First-principles data

WVO4 (Cmmm), +2% biaxial strain in the (001) plane by PBEsol+SOC → density of states within about 0.2 eV of the Fermi level 0.527 states/eV per atom